| formula | system | theory | remark | result |
|---|---|---|---|---|
| TiN (100), bare | reaction benzaldehyde → C7H5O* + H* (by C-H scission, on the surface's metal atoms), 1.16 nm² supercell, gas pressure 10 Pa | transition-state theory on rev-vdW-DF2//r²SCAN+rVV10 | this method missed its lab check on sticking probabilities; assumes that the H is carried off; the product is barely a minimum | log10 of the net turnover frequency in s⁻¹ at 150 °C, neglecting competing reactions -7.7; log10 of the net turnover frequency in s⁻¹ at 250 °C, neglecting competing reactions -3.7; log10 of the net turnover frequency in s⁻¹ at 350 °C, neglecting competing reactions -1.1; log10 of the net turnover frequency in s⁻¹ at 450 °C, neglecting competing reactions -0.8 |
| formation of NH₂* and C* from CNH₂* on the Ni-terminated (100) facet of δ-phase Ni₂Si (axis convention b < a < c) | - | harmonic transition-state theory on optB88-vdW//rev-vdW-DF2 | the same calculation in rev-vdW-DF2 missed its lab check on barriers; the surface itself rearranges | log10 of the forward rate constant in s⁻¹ at 200 °C 1.0; log10 of the forward rate constant in s⁻¹ at 300 °C 3.1; log10 of the forward rate constant in s⁻¹ at 400 °C 4.6; log10(k_rev/s⁻¹) at 300 °C, per site at unit coverages 2.5 |
| the gas-phase ion-pair formation e⁻ + CuCl(NH3) → CuCl⁻ + NH3⁺ + e⁻ | - | B2GP-PLYP-D3(BJ)//ωB97X-D3(BJ) | not checked against measurements | 0 K thermochemical limit for the reaction 10.58 eV |
| solid Al(CH2SiMe3)3 (CH2SiMe3 has SMILES C[Si](C)(C)[CH2-]) | molecular crystal, space group P-1, 2 formula units per primitive cell, hypothetical packing copied from the In analogue | r²SCAN+rVV10//rev-vdW-DF2 | the same calculation in rev-vdW-DF2 missed its lab check on differences between like compounds | static-lattice sublimation energy 128.3 kJ mol⁻¹; approximate solid-to-gas enthalpy change at 298 K (static energy change − 2RT) 123.4 kJ mol⁻¹ |